DFT results

We ran DD-PBE0 on HSE06 geometries on Ca on Zr's site next to F on O's site in monoclinic ZrO2 in P21/c (charge 0, spin 1/2, on the O site with 3 Zr at a mean 2.09 Å, about C1 symmetry, nucleus: Zr with 7 O at 2.05 to 2.27 Å, 3.24 Å from the atom with the most spin) (remark: this charge is never the stable one; the isotropic part is numerically unsure by about 3 MHz; the isotropic part lacks core polarization) and found that its isotropic component of the ⁹¹Zr hyperfine tensor is 3.47 MHz.